{"compound": "Ni2MnF6", "space_group": "P4_2/mnm, no. 136", "method": "r2SCAN+U", "calculated smallest valence-to-conduction band separation at the same k-point [eV]": 3.66}
{"compound": "NbO", "space_group": "Pm-3m, no. 221", "method": "DFT-r2SCAN", "shear elastic modulus [GPa]": 159, "Young's modulus [GPa]": 395}
{"compound": "pyrite-type MgTe2", "method": "DFT-HSE06", "calculated smallest valence-to-conduction band separation at the same k-point [eV]": 1.89}
{"compound": "Li2CrSi4O10", "space_group": "P-1, no. 2", "method": "r2SCAN+U+rVV10", "magnetic moment per atom [μB/atom]": 0.00}
{"compound": "Al2RhO5", "space_group": "Cmcm, no. 63", "method": "DFT-r2SCAN", "D_calc [g/cm3]": 4.73, "decomposition energy (negative if stable) [meV per atom]": 155, "cohesive energy Ec [eV per atom]": 5.62}
{"compound": "CoRhZrTe6", "space_group": "Cm, no. 8", "method": "r2SCAN+rVV10", "formation energy from the elements [eV per atom]": -0.45}
{"compound": "BaSrY2S5", "space_group": "Pnnm, no. 58", "method": "DFT-r2SCAN", "formation energy from the elements [eV per atom]": -2.46}
{"compound": "LaAl3Te6", "space_group": "Cc, no. 9", "method": "r2SCAN+rVV10", "D_calc [g/cm3]": 4.53, "decomposition energy (negative if stable) [meV per atom]": 53, "cohesive energy Ec [eV per atom]": 3.86}
{"compound": "NbCrGe", "space_group": "P-62m, no. 189", "method": "DFT-r2SCAN", "highest magnetic moment on any atom [Bohr magnetons]": 2.68, "saturation magnetization [T]": 0.59, "magnitude of the spin polarization at the Fermi level [%]": 69, "min(E_non-FM) − EFM [meV per magnetic atom]": 32}
{"compound": "Mn2ZnAl3", "space_group": "Pmma, no. 51", "method": "DFT-r2SCAN", "shear elastic modulus [GPa]": 58, "Young's modulus [GPa]": 147}
{"compound": "RhPdSn", "space_group": "Pnma, no. 62", "system": "(201)-oriented surface", "method": "DFT-r2SCAN", "E_vac − EF [eV]": 4.60}
{"compound": "NiSnSb2S6", "space_group": "P2_1/c, no. 14", "system": "non-spin-polarized", "method": "r2SCAN+rVV10", "formation energy from the elements [eV per atom]": -0.33}
{"compound": "Sr3Zn2O5", "space_group": "Cmcm, no. 63", "method": "DFT-r2SCAN", "volume per atom [Å³/atom]": 15.4}
{"compound": "CuSnO3", "space_group": "Ibca, no. 73", "method": "r2SCANh", "magnetic moment per atom [μB/atom]": 0.00}
{"compound": "Ca3LaAs3", "space_group": "R3c, no. 161", "method": "r2SCAN+rVV10", "magnetic moment per atom [μB/atom]": 0.00}
{"compound": "NiAl3SiN5", "space_group": "P2_1, no. 4", "method": "DFT-r2SCAN", "magnetic moment per atom [μB/atom]": 0.00}
{"compound": "V3In2Sn5", "space_group": "Pmc2_1, no. 26", "system": "non-spin-polarized", "method": "DFT-r2SCAN", "volume per atom [Å³/atom]": 21.2}
{"compound": "Fe2GeO5", "space_group": "I41/amd", "method": "DFT-r2SCAN", "incompressibility [GPa]": 177}
{"compound": "MnAuNbS4", "space_group": "P3m1, no. 156", "method": "r2SCAN+rVV10", "D_calc [g/cm3]": 6.08, "decomposition energy (negative if stable) [meV per atom]": 9, "cohesive energy Ec [eV per atom]": 4.65, "density of states at the Fermi level [per eV per atom]": 0.15}
{"compound": "MnCo2Pt", "space_group": "Fm-3m, no. 225", "method": "DFT-r2SCAN", "incompressibility [GPa]": 183}
{"compound": "Y3WN5", "space_group": "P4/nmm, no. 129", "method": "DFT-r2SCAN", "volume per atom [Å³/atom]": 15.4}
{"compound": "ZrRuF8", "space_group": "C2/m, no. 12", "method": "r2SCAN+rVV10", "D_calc [g/cm3]": 4.39, "decomposition energy (negative if stable) [meV per atom]": 60, "cohesive energy Ec [eV per atom]": 4.93}
{"compound": "Nb2O3", "space_group": "C2/c, no. 15", "method": "DFT-HSE06", "calculated bandgap [eV]": 0.00}
{"compound": "YGeRuO6", "space_group": "P312, no. 149", "method": "r2SCAN+rVV10", "D_calc [g/cm3]": 5.63, "cohesive energy Ec [eV per atom]": 5.78}
{"compound": "NiInC", "space_group": "P3m1, no. 156", "method": "DFT-r2SCAN", "magnetic moment per atom [μB/atom]": 0.00}
{"compound": "NiAlTaO6", "space_group": "P-31m", "method": "r2SCAN+U", "magnetic moment per atom [μB/atom]": 0.00}
{"compound": "SnVO3F", "space_group": "Pmn2_1, no. 31", "method": "r2SCAN+rVV10", "D_calc [g/cm3]": 5.73, "decomposition energy (negative if stable) [meV per atom]": 20, "cohesive energy Ec [eV per atom]": 5.43, "density of states at the Fermi level [per eV per atom]": 0.06}
{"compound": "BiNiO2F", "space_group": "Cm, no. 8", "method": "HSE06+D3", "highest magnetic moment on any atom [Bohr magnetons]": 1.69, "saturation magnetization [T]": 0.00, "min(E_non-FM) − EFM [meV per magnetic atom]": -53}
{"compound": "Nb2W6Mn", "space_group": "P-3m1, no. 164", "system": "(11-21)-oriented surface", "method": "DFT-r2SCAN", "γ_surf [J/m²]": 3.28}
{"compound": "Cu3NbS4", "space_group": "I-4, no. 82", "system": "(100)-oriented surface", "method": "DFT-r2SCAN", "γ_surf [J/m²]": 0.56}
{"compound": "Li2Ca2NdYF12", "space_group": "P1, no. 1", "method": "r2SCAN0", "remark": "4f levels left out", "calculated smallest valence-to-conduction band separation at the same k-point [eV]": 11.10, "calculated SOC-corrected band gap [eV]": 11.07}
{"compound": "Sb2SiTe5", "space_group": "P-1, no. 2", "system": "non-spin-polarized", "method": "r2SCAN+rVV10", "volume per atom [Å³/atom]": 32.7}